First-principles data

rVV10 predicts that ZrS2 (space group P63mc) (+2% uniaxial strain along [11-20]) has a V/N of 23.6 Å³/atom.
r2SCAN+D3(BJ) gives PtZr2S6 (space group P-3m1) (uniaxially strained by +2% along [1-100]) a V/N of 21.5 Å³/atom.